Calculated properties

Calculations on tetragonal Ir8Ni (space group I4/mmm, No. 139) with r2SCAN yield a ρλ product along the least favorable axis of 6.66 ×10⁻¹⁶ Ω m².
Calculations on orthorhombic Ga3MgZn2 (space group Cmmm, No. 65) with r2SCAN yield a spectral reflectance R(λ) at 450 nm of 87 %, a spectral reflectance R(λ) at 550 nm of 85 %, a spectral reflectance R(λ) at 633 nm of 84 % and a spectral reflectance R(λ) at 650 nm of 84 %.